KNaIrF₆ (potassium sodium iridium fluoride) [P312] | r²SCAN | local magnetic moment on Ir: 0.53 μ_B | local magnetic moment on F: 0.04 μ_B
LaCuPuS₄ (lanthanum copper plutonium sulfide) [P1̄] | r²SCAN | formation enthalpy: -1.74 eV/atom
GeI₄O₁₂ [P1̄] | HSE06 | theoretical Eg: 4.30 eV
Zr₃IBr₇ [P3m1] | HSE06 | theoretical direct band gap: 1.45 eV | theoretical band gap in the presence of spin-orbit coupling: 1.38 eV
MgZn2O3 [Imm2] | r2SCAN shifted to the HSE06 gap | n∞: 1.83 | ε∞: 3.35 | n(589 nm): 1.88 | Δn (long-wavelength limit): 0.008 | birefringence Δn at 589 nm: 0.012 | νd: 20
Ca₂Pd₄CuAs₃ (calcium palladium copper arsenide) [P4̄m2] | r²SCAN | free-carrier plasma energy without interband screening: 4.00 eV | smallest principal Drude plasma energy ħω_p: 3.14 eV | position of the lowest plasmon resonance: 13.80 eV | plasmonic quality factor −ε1/ε2 at 633 nm: 0.24 | solar-weighted absorptance of an optically thick sample: 44 % | daylight transmission at 10 nm thickness: 39 %
CaRhB₄ (calcium rhodium boride) [Cmmm] | r²SCAN | resistivity × MFP, worst axis: 35.0 ×10⁻¹⁶ Ω m²
dittmarite-type KMgPO₄·H₂O | r²SCAN | potassium 3p occupation number per atom: 6.0 | K 3p-band center vs. VBM (occupied states): -11.16 eV | hydrogen 1s occupation number per atom: 0.4 | H 1s-band center vs. VBM (occupied states): -7.20 eV | phosphorus 3p occupation number per atom: 1.1 | P 3p-band center vs. VBM (occupied states): -4.43 eV
La₄RuSi (lanthanum ruthenium silicide) [C2/c] | r²SCAN | shear modulus: 19.3 GPa | Young's modulus E: 49.1 GPa | lateral contraction ratio ν: 0.27 | calculated density: 6.45 g cm⁻³ | K: 34.5 GPa | universal anisotropic index: 0.66
LaMn2CmO6 [Pmc21] | r2SCAN+U | DOS effective mass md* of the conduction band: 1.1 mₑ | effective density of states at the conduction band edge at 300 K: 2.7e+19 per cm³ | energy of the next same-spin conduction band above the lowest conduction band: 1.16 eV | energy of the opposite-spin conduction band minimum above the CBM: 2.15 eV | hole effective mass mh*: 2.4 mₑ | mdh*: 2.7 mₑ
intermetallic Ti₆RhIr [Cmmm] | r²SCAN | volume per atom: 15.7 A^3/atom
SrCr₂SnO₆ (strontium chromium tin oxide) [R3] | r2SCAN+U | largest sphere-integrated spin magnetisation: 2.44 μ_B
C₁₁H₈BrNO₃ [P1̄] | r2SCAN+rVV10 | shear modulus: 5.7 GPa | Young's modulus E: 15.2 GPa | lateral contraction ratio ν: 0.33 | calculated density: 1.84 g cm⁻³ | K: 13.2 GPa | universal anisotropic index: 5.3
Sr₂TiRuO₆ (strontium titanium ruthenium oxide) [I4/m] | r²SCAN | volume per atom: 12.0 A^3/atom
YRh2Al3 [P6/mmm] | r²SCAN | shortest Rh–Al distance: 2.56 Å | shortest Y–Rh distance: 3.10 Å
C₂H₄NaO₆P [P2/c] | r2SCAN+rVV10 | bulk elastic modulus: 25 GPa